Computed values

According to PW91, Li4Au2GaPb (No. 160) (remark: doubtful: it includes the strain energy of another functional's geometry) has a heat of formation of -0.48 eV/atom.

At the GGA-PBE level, wurtzite BN (+0.75% biaxial strain in the (0001) plane) shows a lattice constant a of 2.573 Å, a c of 4.221 Å, a calculated density of 3.405 g/cm^3, an average nearest-neighbor distance of 1.577 Å, a distance from nitrogen to the closest atom in its first coordination shell of 1.577 Å and a longest N–X distance (X = first-shell neighbor) of 1.582 Å. When unstrained BN (wurtzite, P63mc) is measured, a = 2.55 Å (300 K) and the density is 3.48 g/cm³ (300 K).

According to MACE-MPA-0 (machine-learned potential), MoWO5 (No. 107) has an atomic volume of 18.8 Å³ per atom.

At the HSE06@PBE level, 4H-GeC (P63mc) shows a calculated direct gap E_g,dir of 4.199 eV.